Formula, Case, Theory, Remark, Arithmetic mean of the Br-Si ICOHP over added Br atoms bonded to 1 Si [eV], "Mean ICOBI per Br–Si bond, added Br with 1 Si neighbours"
"initially bare Si(111), with adatoms and rest atoms (2×2), after adsorbing 3.9 HBr per nm²", 1.53 nm² cell, r²SCAN+rVV10, "a rebuilt layer, which a real surface needn't reach; from a provisional projection", -6.09, 0.90
Br-for-H exchanged 4H-SiC(0001) (3.1 per nm²) starting from one H on every top Si, 0.98 nm² cell, r²SCAN+rVV10, from a provisional projection; on the hexagonally stacked one of this polytype's two terraces, -6.46, 0.87